{"formula": "methylated a-SiO2 (SiOCH model) with 2.8 Si-CH3 and 1.4 OH per nm²", "case": "reaction acetone → C3H6O(CH3)* (in which the surface's Si-C bond parts, with what it took from the surface in brackets), 1.45 nm² cell", "xc": "rev-vdW-DF2//r2SCAN+rVV10", "remark": "not checked against measurements; one patch of a glass that a learned potential made; the slab may have a lower form", "ΔE, separated reactants → adsorbed products [eV]": -1.38}
{"formula": "HfF4(100)", "case": "reaction HfH* + 3 F* → Hf vacancy + HfHF3(g) at a top Hf atom (originally bonded to 6 F), 1.52 nm² cell", "xc": "ωB97M-V//r2SCAN+rVV10", "remark": "not checked against measurements", "desorption energy (E_des) of the etch product [eV]": 3.41}
{"formula": "reaction Pt(CH3)(Cp)* → Pt(Cp)* + CH3* on Si-terminated PtSi(011) (axes b < a < c)", "xc": "harmonic transition-state theory on RPBE//rev-vdW-DF2", "remark": "the surface itself rearranges; the saddle is mainly another motion than the bond's breaking", "log10 of the forward rate constant in s⁻¹ at 200 °C": 11.3, "log10 of the forward rate constant in s⁻¹ at 300 °C": 11.6, "log10 of the forward rate constant in s⁻¹ at 400 °C": 11.8}
{"formula": "regular O atom near the a-SiO2/a-InGaZnO4 interface (model 2)", "case": "2.9 Å into the amorphous SiO2 from interface 1, total charge +1, reaction: O-H → H on another O, sought towards the channel's middle", "xc": "HSE06 + transition-state theory with a kT/h prefactor", "remark": "one path at one site in one model; may include a change elsewhere in the stack; more than one step, with one saddle converged; not checked against measurements", "lg(k_f/s⁻¹), ZPE-corrected, at 125 °C": 5.6, "lg(k_f/s⁻¹), ZPE-corrected, at 400 °C": 8.8, "log10 of the ZPE-corrected reverse rate constant in s⁻¹ at 125 °C": -22.2, "log10 of the ZPE-corrected reverse rate constant in s⁻¹ at 400 °C": -7.7}
{"formula": "Si", "case": "Sb(Si)–V(Si) complex, charge 0, spin 1/2, about Cs symmetry, nucleus: Si with 4 Si at 2.34 to 2.38 Å, 5.92 Å from the atom with the most spin, mean of 2 alike", "xc": "r2SCAN on HSE06 geometries", "remark": "the ground state is unsure; the isotropic part lacks core polarization", "isotropic hyperfine constant a(²⁹Si) [MHz]": -14.3, "b(²⁹Si) (A∥ = a + 2b) [MHz]": -2.87}
{"formula": "bare Si0.5Ge0.5(100)-p(2×2) with asymmetric dimers", "case": "one impact of a neutral 25 eV Ar atom, incident along the normal, aimed at a point 0.1 Å from the middle of the widest gap between the top atoms, on a line that passes 0.51 Å from Ge 2.9 Å below the top and 1.52 Å from Ge 4.3 Å below the top, slab at 0 K, depths below the host's highest atom, negative above it", "xc": "r2SCAN molecular dynamics", "remark": "one trajectory, not a mean", "kinetic energy of the target slab 1.2 fs into the simulation [eV]": 0.00, "kinetic energy of the target slab 7.1 fs into the simulation [eV]": 0.00, "kinetic energy of the target slab 13 fs into the simulation [eV]": 0.00, "kinetic energy of the target slab 19 fs into the simulation [eV]": 0.01, "kinetic energy of the target slab 25.2 fs into the simulation [eV]": 0.07, "kinetic energy of the target slab 32.2 fs into the simulation [eV]": 0.66}
{"formula": "cubic Cu", "sg": "Fm-3m, No. 225", "case": "interstitial-interstitial C–O complex, 108-site supercell", "xc": "r2SCAN", "remark": "not checked against measurements; may not be converged with the k-mesh; only an order of magnitude, with no vibrational entropy", "log₁₀ K_pair at 100 °C (dilute-limit equilibrium ratio of pair concentration to the product of isolated-solute concentrations, all per host atom)": 2.4, "log₁₀ K_pair at 400 °C (dilute-limit equilibrium ratio of pair concentration to the product of isolated-solute concentrations, all per host atom)": 1.9}
{"formula": "BN", "sg": "F-43m", "case": "Y on B's site at the coherent twin boundary on (111), a rotation twin, charge 0", "xc": "r2SCAN", "remark": "not checked against measurements", "E_seg at the site nearest the fault plane, negative for binding [eV]": -0.172, "ΔE_seg (most favorable site near the fault, negative = segregation favored) [eV]": -0.783, "change in fault energy per 1% of sites, estimated for a dilute random solid solution [mJ/m²]": -18.0}